Calculations on Te$_4$I(11$\bar{2}$6) surface [R$\bar{3}$m] with r2SCAN+rVV10 (remark: perhaps lowered by a distortion) yield a surface energy per unit area of 0.25 J m-2.

Calculations on chalcopyrite BeSnP$_2$ (temperature: 300) with Boltzmann equation in r2SCAN yield a directionally averaged lattice contribution to the thermal conductivity at 300 K (DFT, r2SCAN) of 35.7 W/m·K, a lowest principal lattice thermal conductivity at 300 K from the phonon Boltzmann equation with r2SCAN force constants of 33.20 W/m·K, a ratio of maximum to minimum directional lattice thermal conductivity at 300 K from the Boltzmann transport equation with the r2SCAN functional of 1.11, a r2SCAN BTE mode-averaged phonon linewidth normalized by frequency at 300 K of 0.28 % and a Wigner coherence term as a fraction of the total lattice thermal conductivity at 300 K (r2SCAN, Boltzmann transport) of 0.40 %.